Simulation summary

Q: What does GGA-PBEsol give for AuPtRhTi (I-4m2)?
A: The formation energy is -0.62 eV per atom.

Task: estimate the GGA-PBEsol result for NiRuSi (Pnma).
Answer: formation energy -0.58 eV per atom

Q: What does GGA-PBEsol give for Sn₃InAu₆ (Cmc2₁)?
A: The formation energy is -0.11 eV per atom.

Q: What does GGA-PBEsol give for ZnIr₆Ti₅ (Immm)?
A: The formation energy is -0.79 eV per atom.

Q: What does GGA-PBEsol give for BiRu₂Sc (Fm-3m)?
A: The formation energy is -0.29 eV per atom.

Q: What does PET-OMat-S (machine-learned potential) give for Au₃Pt (P4/mmm)?
A: The formation energy is 0.01 eV per atom.

Q: What does GGA-PBEsol give for calcium orthogermanate (Fddd)?
A: The formation energy is -2.63 eV per atom.

Task: estimate the GGA-PBEsol result for Fr4OCl2 (I4/mmm).
Answer: formation energy -1.45 eV per atom

Q: What does HSE06 give for CoVGe (Pnma)?
A: The formation energy is -0.15 eV per atom.

Task: estimate the PET-OMat-S (machine-learned potential) result for Ga₄CuIr₂Sr (R-3m).
Answer: formation energy -0.37 eV per atom

Q: What does rev-vdW-DF2 give for InPt₃Rh (Cmcm) (remark: doubtful: it includes the strain energy of another functional's geometry)?
A: The formation energy is -0.20 eV per atom.

Q: What does r²SCAN give for a sheet of PtSnMoS6 (P312) (1 layer) (remark: doubtful: it includes the strain energy of another functional's geometry)?
A: The formation energy is -0.44 eV per atom.

Task: estimate the optPBE-vdW result for Ru₄Nb₃Ta (I4/mmm).
Answer: formation energy -0.23 eV per atom

Q: What does HSE06 give for Pd₃Co₃Fe (Imm2) (remark: doubtful: it includes the strain energy of another functional's geometry)?
A: The formation energy is -0.26 eV per atom.

Task: estimate the r²SCAN result for AgInSe2O8 (C2/m).
Answer: formation energy -0.90 eV per atom

Task: estimate the PET-OMat-S+D3(BJ) (machine-learned potential) result for Ge₂S₃Se (Cm).
Answer: formation energy -0.34 eV per atom

Task: estimate the r²SCAN result for TiGa₂O₅ (Cmcm).
Answer: formation energy -2.54 eV per atom

Task: estimate the PET-OMAD-S (machine-learned potential) result for Ta₂Nb₃Ti₃C₆ (Pm).
Answer: formation energy -0.75 eV per atom

Q: What does HSE06 give for RbH2SeI (Pmma) (remark: doubtful: it relaxed to a cell whose proportions differ from the given one's by over 8%)?
A: The formation energy is -0.69 eV per atom.

Q: What does WC give for Ti₆N₂O (P-31m) (remark: doubtful: it includes the strain energy of another functional's geometry)?
A: The formation energy is -1.71 eV per atom.

Task: estimate the WC result for Mg2Zn3Se4Te (R3m) (remark: doubtful: it includes the strain energy of another functional's geometry).
Answer: formation energy -0.74 eV per atom

Q: What does r²SCAN give for Cu₃Ni₆Ru₅Co (P31m) (remark: doubtful: it includes the strain energy of another functional's geometry)?
A: The formation energy is 0.12 eV per atom.

Q: What does GGA-PBEsol give for Zn2STe (R3m)?
A: The formation energy is -0.54 eV per atom.

Q: What does r²SCAN give for Ag₃FrS₂ (P-3m1)?
A: The formation energy is -0.53 eV per atom.

Q: What does LDA give for CoNbGe2 (P4/nmm) (remark: doubtful: it includes the strain energy of another functional's geometry)?
A: The formation energy is -0.40 eV per atom.

Task: estimate the r²SCAN result for Y3Ru2Ge4 (C2/m).
Answer: formation energy -0.84 eV per atom

Q: What does HSE06 give for Ga₅CrTi₆ (Immm) (remark: doubtful: it includes the strain energy of another functional's geometry)?
A: The formation energy is -0.35 eV per atom.

Q: What does r²SCAN+SOC give for ZrRuSb (F-43m) (remark: doubtful: it includes the strain energy of another functional's geometry)?
A: The formation energy is -0.67 eV per atom.

Q: What does WC give for a nanosheet of Pt₂Nb₂Se₃STe₄ (remark: doubtful: it includes the strain energy of another functional's geometry)?
A: The formation energy is -0.43 eV per atom.

Q: What does r²SCAN give for Pt₃Ti₃Ge₂Si (P-62m)?
A: The formation energy is -0.89 eV per atom.

Task: estimate the HSE06 result for Zn₂HfMg (Fm-3m) (remark: doubtful: it includes the strain energy of another functional's geometry).
Answer: formation energy -0.10 eV per atom

Q: What does PET-OMat-S+D3(BJ) (machine-learned potential) give for RhAsS (Pca2₁)?
A: The formation energy is -0.73 eV per atom.